[LDA] Al0.67Sc0.33N:Mg (layered hexagonal, planarity enforced, Mg = 18.8% of cations, compensating V_N = 6.25% of N sites), relaxed lattice parameters and positions (zero stress), one Al23Sc16Mg9N45 SQS, no configurational averaging (remark: not checked against measurements): lattice constant a = 3.485 Å, lattice constant c = 4.236 Å
[ωB97M-V//ωB97X-D3(BJ)] gaseous MgH2, name: magnesium dihydride (remark: the ion is at best metastable): Mg 3s share of the extra electron's orbital in the relaxed anion = 31 %, H 1s share of the extra electron's orbital in the relaxed anion = 20 %, share of the extra electron's orbital in the relaxed anion that lies outside the free atoms' occupied shells = 50 %, root-mean-square radius of the extra electron's orbital in the relaxed anion = 2.7 Å
[GGA-PBEsol] otherwise hydrogen-covered silicon (110) face, band of the bend of H bonded to Ge and Si (the higher in wavenumber of 2 such; one mode per cell) at the reacting site after the step GeH3* → GeH* + H2(g) (at two bonded surface atoms (Si-GeH3 and Si-H)), cell covering 1.3 square nanometres (remark: the product may have lower forms): harmonic wavenumber = 832 cm-1
[r²SCAN+rVV10] RuAl(110) (clean surface), surface Ru atom (bonded to 6 Al and 4 Ru, and to Si of the adsorbate; 0.1 Å above the adsorbate-free surface's top heavy atom; one of 2 alike) beside intact adsorbed SiF2, adsorbed at a surface density of 1.00 × 10¹⁴ per cm²: shortest bond length Ru-Al = 2.57 Å, longest bond length Ru-Al = 2.64 Å, shortest bond length Ru-Ru = 2.87 Å, longest bond length Ru-Ru = 3.07 Å, bond length Ru-Si (to the adsorbate) = 2.36 Å
[transition-state theory on ωB97M-V//r²SCAN+rVV10] amorphous SiO2 with 4.1 OH per nm², bis(2,4-dimethylpentadienyl)ruthenium adsorbed on a full inhibitor layer of acetic acid (bound by AcOH + OH* → C2H3O2* + H2O; 3.4 per nm²), less one molecule per cell,, 1.45 nm² cell, gas at 10 Pa (remark: not checked against measurements; one patch of a glass that a learned potential made; the slab has a lower form; with estimated vibrations): log10 of the equilibrium fractional coverage by the intact molecule, ignoring reactions (250 °C) = -7.7
[DD-PBE0] V_O in a-In-Ga-Zn-O (In:Ga:Zn = 2:3:1), Fermi energy at E_C, chemical potential set by ½O2 (remark: a learned potential made the glass; not checked against measurements): standard deviation over samples of the lowest formation energy plus long-range migration barrier (charge +2) = 0.19 eV
[r²SCAN] monoclinic O2Zr, Pb replacing Zr (Pb_Zr), net charge 0 e (remark: such values missed their lab check): initial-state O 1s binding-energy shift from the perfect crystal (one atom 3.6 Å from the defect's centre) = 0.00 eV
[r²SCAN+rVV10] polar orthorhombic (Pca21) HfO2 with Ba on 3.12% of the cation sites and compensating vacancies on 1.56% of the O sites, biaxially strained (-1%) (001) film, single Hf31BaO63 SQS, coherent polarization reversal, O-crossing path through Pbcm (cation planes traversed): mean travel of the anions relative to the cations = 0.660 Å, effective charge of an anion over its travel = -2.02 e
[rev-vdW-DF2] a 5-atom Al cluster on monolayer h-BN, unreacted with the surface (remark: the same calculation in r2SCAN+rVV10 missed its lab check): energy of the heaped or upright form less the flat-lying form = 0.02 eV
[transition-state theory on optB88-vdW//r²SCAN+rVV10] Cu (111), bare, bis(ethylcyclopentadienyl)ruthenium adsorbed on a full inhibitor layer of 1,3-dimethylimidazol-2-ylidene (bound by IMe → C5H7N2* + ½ H2; 3.4 per nm²), less one molecule per cell,, cell footprint 1.48 nm², gas pressure set to 10 Pa (remark: not checked against measurements; with estimated vibrations): log10 of the equilibrium fractional coverage by the intact molecule, ignoring reactions (250 °C) = -5.3
[PBEsol ΔSCF on r²SCAN+rVV10 geometries] clean monoclinic HfO2(-111) slab, F atom (in F5W; bonded to W; F-W 1.86 Å; one of 2 alike) of reacted WF6 (split into F5W (on Hf and O) and F (on Hf)), adsorbed at a surface density of 0.76 × 10¹⁴ per cm² (remark: not checked against measurements; other products may be lower): core-level F 1s binding-energy shift (relative to F bonded to W in gaseous WF6) = -3.69 eV
[HISS] F_O in amorphous In-Ga-Zn-O (In:Ga:Zn = 2:2:1), O site with bonds to Ga (1.88, 1.93 Å) and In (2.13 Å) before defect formation, ε_F at the CBM, μ = ½E(F2) and ½E(O2) (remark: a learned potential made the glass; not checked against measurements; one site in one model): formation energy (charge +1) = -0.08 eV, formation energy (charge -1) = 0.57 eV
[PBE0-D3(BJ)//ωB97X-D3(BJ)] the gas-phase ion-pair formation e⁻ + AlH2(NHMe) → AlH2⁻ + NHMe⁺ (rearranged) + e⁻ (remark: not checked against measurements): thermochemical threshold energy at 0 K = 9.22 eV
[r²SCAN+rVV10 with HSE06 band edges] gamma-InSe [R3m], interstitial W, in the growth that favours it most, with chemical potentials relative to the elements of 0 eV for W (remark: a lower state may be missing; not checked against measurements): formation energy with Fermi level in mid gap = 4.69 eV
[HSE06//r²SCAN+rVV10] monolayer MoS2, after adsorbing 1.4 H per nm², removal of one surface atom as H2S(g), 1.40 nm² cell (remark: not checked against measurements; an upper bound): removal energy (at the easiest site found, with any ligands taken from the surface) = -0.40 eV
[GGA-PBEsol] anatase phase of TiO2, (001) film, -0.5% epitaxial strain, I41/amd phase, ideal anatase axes, a ≤ b (remark: not checked against measurements): lattice constant a = 3.751 Å, lattice constant b = 3.751 Å, lattice constant c = 9.628 Å, volume per formula unit = 33.86 Å³
[r²SCAN-D4//ωB97X-D3(BJ)] gas-phase dissociative ionization e⁻ + GaCl2(dmp) → GaCl2 + dmp⁺ (rearranged) + 2 e⁻, dmp: 3-dimethylaminopropyl (remark: not checked against measurements): thermochemical threshold energy at 0 K = 9.03 eV
[r²SCAN+rVV10] clean AlN(10-10), band of the N-H stretch of NH bonded to three Al (one mode per cell) at the reacting site after the step N2H4(g) → N2H3* + H* (at two bonded surface atoms (bare Al and bare N)), cell covering 1.2 square nanometres (remark: not checked against measurements; the product may have lower forms): infrared intensity (per cell, field normal to the surface) = 3.2 km/mol
[scalar-relativistic PBE0] pair of neutral Ru and Sn atoms in vacuum, most stable electronic state found, E = 0 for the dissociated atoms (remark: not checked against measurements): interaction energy (0.8 Å apart) = 605.9 eV, interaction energy (0.9 Å apart) = 377.0 eV, interaction energy (1 Å apart) = 243.3 eV, interaction energy (1.1 Å apart) = 159.0 eV, interaction energy (1.2 Å apart) = 104.2 eV, interaction energy (1.3 Å apart) = 67.74 eV
[r²SCAN+rVV10] free-standing monolayer 1T-PtSe2 with one Pt vacancy and one adsorbed Pd atom, adsorbed from above: Bader charge of Pd = 0.13 e, Hirshfeld moment of Pd = 0.00 μB, net spin moment = 0 μB, shortest Pd-Se distance = 2.42 Å
[r²SCAN] amorphous In-Ga-Zn oxide (In:Ga:Zn = 1:3:6), Ga atom (neighbours O at 1.83, 1.87 and 1.88 Å; nearest metal Ga at 2.90 Å; 4.12 Å from the defect) with the most spin in its sphere at an O vacancy holding one H (charge 0; as H on metal; the missing O was bonded to 1 Ga and 3 Zn; nearest metals Ga at 1.8 Å, Zn at 1.9 Å, Zn at 2.2 Å, Zn at 2.7 Å and Zn at 3.3 Å) (remark: not checked against measurements; a learned potential made the glass; this method's Ga and In couplings were 30 to 70% too small in two measured radicals; the isotropic part lacks core polarization; this form is never the stable one in HSE06): isotropic ⁶⁹Ga hyperfine coupling = 2478 MHz, principal ⁶⁹Ga hyperfine value (smallest in size) = 2398 MHz, principal ⁶⁹Ga hyperfine value (middle in size) = 2400 MHz, principal ⁶⁹Ga hyperfine value (largest in size) = 2635 MHz
[rev-vdW-DF2//r²SCAN+rVV10] bare TiN(100), reaction Mo(PhEt)2 → Mo(PhEt)* + PhEt* (Mo(PhEt)2 = bis(ethylbenzene)molybdenum) at a full inhibitor layer of butanethiol (bound by BuSH → C4H9S* + ½ H2; 5.6 per nm²), less one molecule per cell,, 1.78 nm² cell (remark: not checked against measurements; a structure isn't fully relaxed; from a constrained structure, not a true saddle; the inhibitors move aside, over an unknown barrier; the reference layer relaxed to a lower form): transition-state energy (relative to the separated reactants) = 7.81 eV, shift of the transition-state energy by the inhibitor (inhibited less uninhibited surface, each at its best site) = 7.60 eV
[harmonic transition-state theory on optB88-vdW//rev-vdW-DF2] CH3CH2CH2_ad → CH3CHCH2_ad + H_ad on Al-terminated γ-TiAl (110) (remark: the same calculation in rev-vdW-DF2 missed its lab check on barriers): log10 of the forward rate constant in s⁻¹ (200 °C) = 3.8, log10 of the forward rate constant in s⁻¹ (300 °C) = 5.3, log10 of the forward rate constant in s⁻¹ (400 °C) = 6.4, log10 of the backward rate constant in s⁻¹ (300 °C, per site at unit coverages) = 4.2
[r²SCAN+rVV10] otherwise H-covered GaN(0001), reaction NH3(g) + Cl* → NH2* + HCl(g) (exchange with a surface group; the molecule's H atom bonds to the surface group's Cl atom, and the rest of the molecule stays on the surface) at a surface Ga atom, H on three top atoms in four, a neighbouring Ga bears H, 1.05 nm² cell: zero-point correction to the adsorption energy before reaction = 0.14 eV, zero-point correction to the reaction energy (from the separated reactants to the separated products) = -0.04 eV